First-principles data

In₂NAs in P4̄m2, (001) in-plane biaxial strain of -1.6% by v2-sregTM => computed band gap Eg 0.0 eV
MoW₂Ta₃ in Cmmm by HSE06 hybrid DFT => ΔHf -0.2 eV/atom
Mg4LaGa3 in P4/mmm by PET-MAD-S 1.6 (machine-learned potential) (remark: without LO-TO splitting) => ω_max(Γ) 266 cm⁻¹
In3AlP2 in Ibam by DFT (PBEsol) => lowest q = 0 optical phonon frequency ν_opt (minus sign if imaginary) 19.75 cm⁻¹
Y₂SSe₂ in Immm by DFT-LDA => average volume per atom 26 Å3/atom
Al₄HgAs₄Se in R3m by SCAN+rVV10 => computed band gap Eg 1.4 eV
ilmenite-type TiZnO₃ in R3̄, (0001) in-plane biaxial strain of +2.4% by LDA+U => computed minimum direct band gap 3.264 eV [lab value: unstrained TiZnO3 (R-3): band gap = 3.06 eV]
Zn₂CdSe₃ in Imm2 by DFT (PBEsol) (remark: without LO-TO splitting) => ω_max(Γ) 219 cm⁻¹
WTa₂SiC₄ in P3m1, (0001) in-plane biaxial strain of -0.8% by r2SCAN meta-GGA => cell length a 3.225 angstrom, lattice constant c 11.30 angstrom, calculated density 10.15 g/cm^3, average distance from each atom to its closest neighbor 1.973 angstrom, smallest first-neighbour distance of carbon 1.903 angstrom, d_max from C to its first coordination shell 2.163 angstrom
NbZr₃Hf₂N₆ in P6̄m2 by r2SCAN meta-GGA => phonon-limited basal-plane resistivity at 300 K 79.44 micro-ohm cm, c-axis electron-phonon resistivity at 300 K 26.30 micro-ohm cm, EPC constant λ 0.642, conduction-electron mean free path at 300 K 4.300 nm
MgZn5Te6 in Pmm2 by PET-OMAD-S+D3(BJ) (machine-learned potential) => bulk modulus K 51 GPa
Mg₄Na₂Cs₂SbAs₃ in I4mm, under biaxial strain of -3.6% in the (001) plane, other dimensions fixed by r2SCAN meta-GGA => strain-induced change in total energy 17.85 meV atom⁻¹, mean in-plane stress (negative in compression) -2.809 GPa